Calculated properties

r²SCAN gives the (010) surface of Zr3NiO (space group Cmcm) (ending in half a plane of O over Zr) an outward relaxation of surface O atoms relative to the slab center of -0.27 angstrom.
r²SCAN gives the (101) surface of Hf4NiP (space group P4/mcc) (ending in 2 Hf over NiP) an outward relaxation of surface Hf atoms relative to the slab center of -0.15 angstrom.
r2SCAN+rVV10 predicts that the (100) surface of rock-salt BaTe (space group Fm-3m) (ending in BaTe over BaTe) has an outward relaxation of surface Ba atoms relative to the slab center of -0.07 angstrom and an outward relaxation of surface Te atoms relative to the slab center of 0.01 angstrom.
r2SCAN+rVV10 gives the CsAg3Se2(010) surface (space group C2/m) (CsAg3Se2 termination above CsAg3Se2) an outward relaxation of surface Se atoms relative to the slab center of 0.21 angstrom and an outward relaxation of surface Cs atoms relative to the slab center of 0.14 angstrom.
r²SCAN predicts that the (0001) surface of W2C (space group P-31m) (ending in half a plane of C over 3 W) has an outward relaxation of surface C atoms relative to the slab center of -0.17 angstrom.
r²SCAN predicts that the (010) surface of Sr3Zn4Ge4 (space group Immm) (ending in Sr3Zn4Ge4 over Sr3Zn4Ge4) has an outward relaxation of surface Sr atoms relative to the slab center of -0.10 angstrom.
r²SCAN predicts that the (110) surface of tetragonal GeP (space group I4mm) (ending in GeP over GeP) has an outward relaxation of surface P atoms relative to the slab center of 0.01 angstrom and an outward relaxation of surface Ge atoms relative to the slab center of -0.13 angstrom.
r²SCAN predicts that the ZnAlON(010) surface (space group Pca2_1) (ZnO termination above AlN) has an outward relaxation of surface Zn atoms relative to the slab center of -0.18 angstrom and an outward relaxation of surface O atoms relative to the slab center of 0.00 angstrom.
r2SCAN+rVV10 predicts that the CaSn4Te5(001) surface (space group I4/mmm) (SnTe termination above SnTe and CaTe) has an outward relaxation of surface Te atoms relative to the slab center of -0.05 angstrom and an outward relaxation of surface Sn atoms relative to the slab center of -0.18 angstrom.
r2SCAN+rVV10 gives the C6H15NO8(101) surface (space group P2_1) (H termination above 2 H (out of C2H3O5), CH, CH (out of CH2), N, H (out of 3 H), HO, H, O, 2 H (out of 3 H), 2 H, H (out of CH2), O, C2HO5 (out of C2H3O5) and C4H2) an outward relaxation of surface H atoms relative to the slab center of -0.16 angstrom.
r²SCAN predicts that the (01-15) surface of delafossite AgInO2 (space group R-3m) (ending in half a plane of Ag over O) has an outward relaxation of surface Ag atoms relative to the slab center of -0.75 angstrom.
r2SCAN+rVV10 predicts that the CaLaBi6(001) surface (space group P4/mmm) (a half layer of CaBi termination above 2 Bi) has an outward relaxation of surface Ca atoms relative to the slab center of -0.65 angstrom and an outward relaxation of surface Bi atoms relative to the slab center of -0.36 angstrom.
r²SCAN predicts that the LaOs4B4(100) surface (space group P4_2/n) (B termination above B and Os) has an outward relaxation of surface B atoms relative to the slab center of -0.35 angstrom.
r²SCAN predicts that the SrCaO2(001) surface (space group I4_1/amd) (O termination above SrCa) has an outward relaxation of surface O atoms relative to the slab center of -0.10 angstrom.
r²SCAN predicts that the tetragonal perovskite SrRuO3(101) surface (space group I4/mcm) (a half layer of SrO termination above O) has an outward relaxation of surface Sr atoms relative to the slab center of -0.06 angstrom and an outward relaxation of surface O atoms relative to the slab center of -0.18 angstrom.
r2SCAN+rVV10 gives the CaSnP(100) surface (space group P4/nmm) (a half layer of CaSnP termination above CaSnP) an outward relaxation of surface Ca atoms relative to the slab center of -0.26 angstrom, an outward relaxation of surface Sn atoms relative to the slab center of -0.02 angstrom and an outward relaxation of surface P atoms relative to the slab center of -0.08 angstrom.